Simulation summary

compound, case, method, electron work function [eV]
FeBr2, two-dimensional crystal, WC, 5.13